Simulation summary

monoclinic Sc₄BiSbS₂ (C2/c, #15) / r²SCAN+SOC (remark: doubtful: it includes the strain energy of another functional's geometry) / formation energy: -1.47 eV/atom
trigonal CsRb₃KNaAs₂ (P3m1, #156) / PET-OMat-S (machine-learned potential) / formation energy: -0.29 eV/atom
LaRhCoAs2 (P4/nmm) / HSE06 / formation energy: -0.98 eV/atom
trigonal Ti₃Se₅Te (P31m, #157) / r²SCAN+D3(BJ) / formation energy: -1.22 eV/atom
monoclinic ordered W₀.₆Mo₀.₄S₂ (Cm, #8), freestanding sheet, 1 ML / r²SCAN+D3(BJ)-ATM (remark: doubtful: it includes the strain energy of another functional's geometry) / formation energy: -0.97 eV/atom
Co3Si2Ge (P-3m1) / PET-OMat-S (machine-learned potential) / formation energy: -0.26 eV/atom
tetragonal MgZr₃N₄ (I4/mmm, #139) / HSE06 (remark: doubtful: it includes the strain energy of another functional's geometry) / formation energy: -1.69 eV/atom
SnSiO4 (P63mc) / HSE06 / formation energy: -2.12 eV/atom
TaW3Mo8 (Immm) / MS-B86bl (remark: doubtful: it includes the strain energy of another functional's geometry) / formation energy: -0.06 eV/atom
monoclinic Y₆Zn₃SiGe₂ (C2/m, #12) / vdW-DF3-opt1 / formation energy: -0.59 eV/atom
tetragonal Y₄InS₃ (I4/mmm, #139) / r²SCAN+D3(BJ) / formation energy: -1.90 eV/atom
luberoite (Pt₅Se₄) / PBEsol / formation energy: -0.32 eV/atom; vs experiment: formation enthalpy = -265.4 kJ/mol (298 K)
monoclinic Y₂ScZr₃N₆ (C2/m, #12) / HSE06 (remark: doubtful: it includes the strain energy of another functional's geometry) / formation energy: -1.89 eV/atom
monoclinic HfTaSe₂Te₂ (Cm, #8), freestanding sheet, 1 ML / r2SCAN (remark: doubtful: it includes the strain energy of another functional's geometry) / formation energy: -0.89 eV/atom
Zr2VSe6 (R-3) / BEEF-vdW (remark: doubtful: it includes the strain energy of another functional's geometry) / formation energy: -1.05 eV/atom
rhombohedral ordered Sr₀.₅Ca₀.₅F (R3̄m, #166) / LDA (remark: doubtful: it includes the strain energy of another functional's geometry) / formation energy: -3.21 eV/atom
orthorhombic Mg₃PdAl (Pmmn, #59) / PBEsol / formation energy: -0.32 eV/atom
SnZrBr6 (R-3) / PET-OMat-S (machine-learned potential) / formation energy: -1.31 eV/atom
tetragonal La₄PSe₃ (I4/mmm, #139) / SevenNet-l3i5 (machine-learned potential) / formation energy: -1.94 eV/atom
rhombohedral Hf₆InN (R3̄, #148) / r²SCAN+SOC (remark: doubtful: it includes the strain energy of another functional's geometry) / formation energy: -0.55 eV/atom
Cu2AlFeS4 (I-4) / PBEsol / formation energy: -0.57 eV/atom
orthorhombic Pb₂SiO₄ (Pnma, #62) / PBEsol / formation energy: -1.91 eV/atom; vs experiment: Pb2SiO4 (phase not stated): formation enthalpy = -1369 kJ/mol (298 K)
rhombohedral Sc₄Ir₂Si (R3̄m, #166) / r2SCAN / formation energy: -0.88 eV/atom
monoclinic Sn₂PtSe₅S (Cm, #8) / vdW-DF-cx (remark: doubtful: it includes the strain energy of another functional's geometry) / formation energy: -0.38 eV/atom
tetragonal CaZn₂Si₂ (I4/mmm, #139) / PET-MAD-S 1.6 (machine-learned potential) / formation energy: -0.34 eV/atom
tetragonal Sc₈Fe₂InGa₅ (I4/mmm, #139) / HSE06 (remark: doubtful: it includes the strain energy of another functional's geometry) / formation energy: -0.43 eV/atom
Mg2NiAg (Fm-3m) / HSE06 (remark: doubtful: it includes the strain energy of another functional's geometry) / formation energy: -0.14 eV/atom
chalcopyrite CuInSe₂ / HSE06 / formation energy: -0.60 eV/atom; vs experiment: formation enthalpy = -200 kJ/mol
VPtS4 (C2/m) / r²SCAN+rVV10 / formation energy: -0.79 eV/atom
tetragonal Ti₂Ni₂Sn (P4₂/mnm, #136) / PBEsol / formation energy: -0.54 eV/atom
rhombohedral Cd₃Zn₂Se₂Te₃ (R3m, #160) / PBEsol / formation energy: -0.46 eV/atom
monoclinic NbMoS₃Se (Cm, #8) / HSE06+D3(BJ) (remark: doubtful: it includes the strain energy of another functional's geometry) / formation energy: -1.04 eV/atom